Computed values

Compound & Case & Functional & Remark & Result \\
\hline
reaction Si3H8* → SiH3SiH2* + SiH3* on Si-terminated PtSi(011) (axes b < a < c) precovered with 6.3 Cl per nm² & A = 1.58 nm² & r2SCAN+rVV10//rev-vdW-DF2 & the same calculation in rev-vdW-DF2 missed its lab check on clean surfaces' barriers & barrier height from the adsorbed reactant to the transition state 1.97 eV; energy of the activated complex relative to the reactant in the gas phase 1.60 eV \\
reaction Ir(EtCp)(cod)* → Ir(cyclo[C(CHCH3)CHCHCHCH])(cod)* + H* on Ir(111) precovered with 5.6 CO per nm² & 1.61 nm² cell, cod: 1,5-cyclooctadiene & harmonic transition-state theory on r2SCAN+rVV10//rev-vdW-DF2 & the same calculation in rev-vdW-DF2 missed its lab check on clean surfaces' barriers; the barrier may be too high, as the path starts above the reactants' lowest state; any barrier to entering the layer is left out; only an estimate, as no saddle converged; may be too fast, as any rise to the separated fragments isn't counted & log10 γ (reaction probability per gas-phase collision with the surface, no blocking by the layer, 300 °C) 0.0 \\